First-principles data

LaF2I in #166 / CHGNet 0.3.0+D3(BJ) (machine-learned potential) (remark: without LO-TO splitting) / ω_max(Γ) 321 cm⁻¹
ordered MgSe0.5Te0.5 in #122, under biaxial strain of +1.5% in the (100) plane / GGA-PBEsol / frequency of the lowest Γ-point optical mode (negative values denote imaginary frequencies) 58.67 cm⁻¹ / direction-averaged lattice contribution to the thermal conductivity at 300 K 7.464 W/(m K) / basal-plane (⊥ c) lattice thermal conductivity at T = 300 K 7.499 W/(m K) / lattice thermal conductivity κ_L along c at 300 K 7.392 W/(m K) / directionally averaged lattice thermal conductivity at 300 K without isotope scattering 7.710 W/(m K)
BaLaAgS3 in Cmcm, +1.5% uniaxial strain along [001] / r²SCAN / frequency of the lowest Γ-point optical mode (negative values denote imaginary frequencies) 47.81 cm⁻¹
magnesium acetylide in #136 / evGW0@r2SCAN / theoretical direct band gap 5.147 eV
In2NiPd in #225 / PET-OMAD-S (machine-learned potential) / bulk modulus 127 GPa
ordered AuIn0.5Al0.5SSe in #5, under biaxial strain of -2% in the (010) plane / r2SCANh / theoretical direct band gap 2.854 eV
Co4ScMg in #216 / r2SCAN+rVV10 / volume per atom 13.3 Å^3/atom
MgPt2Zn2Ga2 in R-3m / r²SCAN / length of lattice vector a 4.330 Å / length of lattice vector c 20.54 Å / D_calc 10.23 g/cm3 / average nearest-neighbor distance ⟨d_NN⟩ 2.556 Å
scandium monoselenide in #187 / GGA-PBEsol / basal-plane ρλ 9.199 10⁻¹⁶ Ω m² / product of resistivity and electron mean free path along the c direction 13.24 10⁻¹⁶ Ω m² / relative energy vs. the P63/mmc polymorph 102.4 meV per atom
LiLaSTe in #166 / HSE / theoretical VBM–CBM gap 2.90 eV
AlNi6Zr in #123 / LDA / average DOS within approximately ±0.2 eV of the Fermi level 0.736 states/eV per atom
ZnAuZrMg in #216 / MS2 / ΔE_f -0.47 eV per atom